First-principles data

aqueous [Ce(H3SiO4)2(OH)(H2O)4], distorted capped trigonal prismatic, doublet, ligand bound by 2 O, protonated at O ×6; ligand, in any protonation state: silicate by ωB97M-V/SMD//B3LYP-D4 with no outer waters → smallest Wiberg bond order of the Ce–O bonds to the ligand 0.60, highest Wiberg bond order from Ce to the ligand's O 0.62, Ce-OH bond order (Wiberg) 0.62, lowest Ce–O(H2O) WBI 0.23, largest Wiberg index between cerium and any aqua ligand 0.25